Within r²SCAN with HSE06 band edges, C on O's site in ZrSiO4 in I41/amd (remark: the host's gap may be too narrow) is found to have a transition level above valence band (+1/0) of 2.76 eV, a transition level below conduction band (+1/0) of 3.69 eV, a transition level above valence band (0/-1) of 3.47 eV, a transition level below conduction band (0/-1) of 2.98 eV, a transition level above valence band (-1/-2) of 4.39 eV and a transition level below conduction band (-1/-2) of 2.06 eV.

Within HSE, the point defect $\mathrm{Pt_{i}}$ in tetragonal BaTiO$_3$ (remark: the perfect host is probably unstable at 0 K; a lower state may be missing; spin-orbit coupling matters here, and is left out; less sure for a partly filled d or f shell; a charge may not be stable; the host's gap is unsure; this method missed its lab check) is found to have a transition level above valence band (+4/+3) of 0.11 eV and a transition level below conduction band (+4/+3) of 3.24 eV.

Within HSE, the ($\mathrm{F_{i}}$ + $\mathrm{Si_{C}}$) complex in 4H-SiC (on the quasi-cubic site of C, net spin 1 μB at charge +2 and 0 μB at charge +1, in a metastable form at charge +1) (remark: one charge is never the lowest (negative U)) is found to have a transition level above valence band (+2/+1) of 0.30 eV and a transition level below conduction band (+2/+1) of 2.84 eV.

Within rev-vdW-DF2, an adatom of Cl on the Se face on free-standing monolayer WSSe (Janus 2H) (remark: depends on the cell's size; its spin or shape changed in this method; such values missed their lab check) is found to have a transition level above valence band (+1/0) of -0.33 eV, a transition level below conduction band (+1/0) of 2.08 eV and a transition level relative to the vacuum level (+1/0) of -5.97 eV.

The point defect $\mathrm{O_{As}}$ in zinc-blende AlAs in F-43m (net spin 1 μB at charge 0 and 0 μB at charge -1) was studied in DD-r²SCAN, where its transition level above valence band (0/-1) equals 1.61 eV and its transition level below conduction band (0/-1) equals 0.74 eV.

S on Te's site in free-standing monolayer GaTe was studied in HSE (remark: the defect holds the carrier little better than the perfect sheet does; such values missed their lab check), where its transition level above valence band (+1/0) equals -0.29 eV, its transition level below conduction band (+1/0) equals 2.47 eV and its transition level relative to the vacuum level (+1/0) equals -6.02 eV.

The point defect $\mathrm{Co_{i}}$ in MgAl$_2$O$_4$ spinel was studied in r²SCAN with HSE06 band edges (remark: a lower state may be missing; less sure for a partly filled d or f shell; an unsure finite-size correction; the host's gap may be too narrow), where its transition level above valence band (+3/+2) equals 1.54 eV and its transition level below conduction band (+3/+2) equals 5.64 eV.

Within HISS, the ($\mathrm{F_{i}}$ + $\mathrm{Ge_{Si}}$) complex in c-Si (net spin 1 μB at charge 0 and 0 μB at charge -1, in a metastable form at charge 0) (remark: one charge is never the lowest (negative U); the pair isn't bound at some charges; this method missed its lab check) is found to have a transition level above valence band (0/-1) of 0.18 eV and a transition level below conduction band (0/-1) of 1.24 eV.